DFT results

## fragmentation of adsorbed AlH(CH3)Cl into AlHCl and CH3 adspecies on Al-terminated Al3Ti(110)
rev-vdW-DF2 results
remark: the saddle is mainly another motion than the bond's breaking
Al-C distance in the transition state (breaking bond): 2.02 Å
magnitude of the transition state's imaginary frequency (rigid slab): 51 cm-1
net Bader charge on the adsorbate in the transition state: -0.72 e
zero-point correction to the forward barrier: -0.03 eV

## scission of surface-bound AlH(CH3)Br into surface-bound AlHBr and CH3 on the Al/Sc termination of Al3Sc(111)
rev-vdW-DF2 results
Al-C distance in the transition state (breaking bond): 2.65 Å
magnitude of the transition state's imaginary frequency (rigid slab): 173 cm-1
net Bader charge on the adsorbate in the transition state: -1.16 e
zero-point correction to the forward barrier: -0.01 eV

## Al(CH3CH(CH2)CH3)3 → Al(CH3CH(CH2)CH3)2 + CH3CH(CH2)CH3 (all species adsorbed, NiAl(110), Al/Ni termination)
rev-vdW-DF2 results
Al-C distance in the transition state (breaking bond): 2.82 Å
magnitude of the transition state's imaginary frequency (rigid slab): 29 cm-1
net Bader charge on the adsorbate in the transition state: 0.06 e
zero-point correction to the forward barrier: -0.02 eV

## the reaction Al(CH3CH(CH2)CH3)3I* + Cu* → Al(CH3CH(CH2)CH3)2I* + Cu(CH3CH(CH2)CH3)* on Al-terminated θ-CuAl2(001)
rev-vdW-DF2 results
remark: the saddle is only one stage's, and another may be higher; DFT didn't follow the whole path; the saddle is mainly another motion than the bond's breaking
Al-C distance in the transition state (breaking bond): 2.72 Å
C-Cu distance in the transition state (forming bond): 1.97 Å
magnitude of the transition state's imaginary frequency (rigid slab): 47 cm-1
net Bader charge on the adsorbate in the transition state: -1.01 e
zero-point correction to the forward barrier: 0.02 eV